Computed values

TlInSeTe in Ima2, +2% biaxial strain in the (010) plane
functional: GGA-PBEsol
calculated energy band gap: 0.40 eV

CaSrSn2O6 in P4/mmm
functional: r²SCAN
remark: doubtful: it includes the strain energy of another functional's geometry
heat of formation: -2.45 eV atom⁻¹

Zn3S2Se in P3m1, at 1.5 GPa
functional: Stillinger-Weber (force field)
volume: 20.5 A^3/atom

Pb3HfSnO7 in I4mm
functional: GGA-PBE
hole effective mass (harmonic mean over directions): 1.035 m_0